Crystal & Space group & Case & Functional & Remark & Result \\
\hline
TaN & Fm-3m & in tension along [111], other stresses relaxed & r²SCAN & in r2SCAN the structure is unstable, or nearly so, even before it's strained & ΔV/V_0 at 1% tensile strain 0.1 %; ΔV/V_0 at 2.5% tensile strain 0.3 %; ΔV/V_0 at 5% tensile strain 0.7 %; ΔV/V_0 at 7.5% tensile strain 1.1 %; ΔV/V_0 at 10% tensile strain 1.5 %; ΔV/V_0 at 12.5% tensile strain 1.9 % \\
CoSi2 (cobalt disilicide) & #225 & CaF2-type, tensile loading along [111] at a fixed hydrostatic tensile stress of 2 GPa, remaining stresses relaxed, σ and ε referenced to the hydrostatic state & r²SCAN & the structure may change to another form before the highest stress; past the first instability in r2SCAN & ΔV/V_0 at 25% tensile strain 12.2 %; ΔV/V_0 at 27.5% tensile strain 13.6 %; ΔV/V_0 at 30% tensile strain 15.0 %; ΔV/V_0 at 32.5% tensile strain 16.1 %; ΔV/V_0 at 35% tensile strain 17.1 %; ΔV/V_0 at 37.5% tensile strain 17.4 % \\
Si (elemental silicon) & #227 & tensile loading in the [221] direction, uniaxial stress state & r²SCAN & - & ΔV/V_0 at 1% tensile strain 0.6 %; ΔV/V_0 at 2.5% tensile strain 1.6 %; ΔV/V_0 at 5% tensile strain 3.2 %; ΔV/V_0 at 7.5% tensile strain 4.8 %; ΔV/V_0 at 10% tensile strain 6.4 %; ΔV/V_0 at 12.5% tensile strain 7.9 % \\
AlN (aluminium nitride) & #186 & wurtzite, uniaxial tension along [2-1-10], all other stress components relaxed & r²SCAN & - & ΔV/V_0 at 15% tensile strain 4.4 %; ΔV/V_0 at 16.5% tensile strain 3.8 %; ΔV/V_0 at 17% tensile strain 3.4 %; ΔV/V_0 at 17.5% tensile strain 3.0 %; ΔV/V_0 at 17.8% tensile strain 2.2 % \\
GaAs (gallium monoarsenide) & #216 & tensile loading in the [211] direction, uniaxial stress state & r²SCAN & - & ΔV/V_0 at 15% tensile strain 9.4 %; ΔV/V_0 at 17.5% tensile strain 11.3 %; ΔV/V_0 at 20% tensile strain 13.1 %; ΔV/V_0 at 22.5% tensile strain 15.9 % \\
InP (indium monophosphide) & #216 & ordered alloy with gallium at a site fraction x = 1/4 on the indium sublattice, In3GaP4 (P-43m), uncharged cell, stretched in the [111] direction with all other strains free to relax & r²SCAN & - & ΔV/V_0 at 1% tensile strain 0.6 %; ΔV/V_0 at 2.5% tensile strain 1.5 %; ΔV/V_0 at 5% tensile strain 3.0 %; ΔV/V_0 at 7.5% tensile strain 4.7 %; ΔV/V_0 at 10% tensile strain 6.5 %; ΔV/V_0 at 12.5% tensile strain 8.6 % \\
NiAl & Pm-3m & in tension along [100], other stresses relaxed & r²SCAN & - & ΔV/V_0 at 15% tensile strain 2.6 %; ΔV/V_0 at 17.5% tensile strain 3.1 %; ΔV/V_0 at 20% tensile strain 3.6 %; ΔV/V_0 at 22.5% tensile strain 4.0 %; ΔV/V_0 at 25% tensile strain 4.6 %; ΔV/V_0 at 27.5% tensile strain 5.4 % \\